DFT results

r2SCAN+rVV10 gives a surface In atom (bonded to 5 O, and to O of the adsorbate; 1.0 Å below the adsorbate-free surface's top heavy atom; one of 2 alike) beside intact adsorbed acetylacetone (enol) on In$_2$O$_3$(111) (bixbyite, clean surface) (coverage 0.56 per nm²) (remark: at best metastable, as a reacted form is lower) a minimum In–O bond length of 2.12 angstrom, an In-O bond length (max) of 2.43 angstrom and a substrate–adsorbate bond distance d(In–O) of 2.18 angstrom.